DFT results

crystal	symmetry	method	remark	bulk modulus divided by modulus of rigidity	longitudinal sound velocity [km s⁻¹]	transverse wave speed cT [km s⁻¹]	Debye sound velocity vD [km s⁻¹]	Debye temperature θD [K]	minimum lattice contribution to the thermal conductivity [W m⁻¹ K⁻¹]
hexagonal Sm₃WO₆(BO₃)	P6₃, hexagonal	r2SCAN meta-GGA	-	2.19	5.46	2.91	3.25	417	1.2
orthorhombic NbCoNi₂	Amm2, orthorhombic	r2SCAN meta-GGA	metallic, and in good metals electrons carry most of the heat	2.07	6.08	3.30	3.68	479	1.3
monoclinic Sr₃IrC₄	C2/m, monoclinic	r2SCAN meta-GGA	metallic, and in good metals electrons carry most of the heat	2.41	4.09	2.11	2.37	264	0.65
W2Ru5SiB2	P4/mbm	r2SCAN meta-GGA	metallic, and in good metals electrons carry most of the heat	1.75	6.81	3.87	4.31	558	1.5
orthorhombic BaAg₂HfSe₄	I222, orthorhombic	r2SCAN+rVV10	-	3.18	2.87	1.35	1.52	150	0.34
Ca2Rh3Cu	R-3m	r2SCAN meta-GGA	metallic, and in good metals electrons carry most of the heat	2.49	4.99	2.55	2.86	329	0.84
tetragonal YTiPd₆	P4/mmm, tetragonal	r2SCAN meta-GGA	metallic, and in good metals electrons carry most of the heat	2.23	5.07	2.68	3.00	355	0.92
Sc3Cu2Ga2	Immm	r2SCAN meta-GGA	metallic, and in good metals electrons carry most of the heat	1.82	5.44	3.06	3.41	389	0.95
NaZn4As3	R-3m	r2SCAN meta-GGA	-	1.66	4.13	2.39	2.65	290	0.67
tetragonal Ti₈AgZn₃	P4/mmm, tetragonal	r2SCAN meta-GGA	metallic, and in good metals electrons carry most of the heat	2.13	5.83	3.13	3.50	410	1.0
monoclinic TlIn₅S₆	P2₁/m, monoclinic	r2SCAN+rVV10	-	2.04	3.57	1.94	2.17	221	0.48
cubic Ca₄AgIn₁₂	Im-3m, cubic	r2SCAN meta-GGA	metallic, and in good metals electrons carry most of the heat	2.26	3.40	1.79	2.00	202	0.45
monoclinic Sr₄Ga₂O₇	P2₁/c, monoclinic	r2SCAN meta-GGA	-	1.92	5.06	2.80	3.12	373	0.96
cubic Sr₂CoTiO₆	Fm-3m, cubic	r2SCAN+U	-	1.62	7.75	4.51	5.00	665	1.9
cubic CuNi₄InSe₈	F-43m, cubic	r2SCAN meta-GGA	metallic, and in good metals electrons carry most of the heat	3.00	4.32	2.08	2.33	256	0.64
monoclinic Pd₈Al₂Ge	C2/m, monoclinic	r2SCAN meta-GGA	metallic, and in good metals electrons carry most of the heat	6.19	3.87	1.41	1.60	194	0.62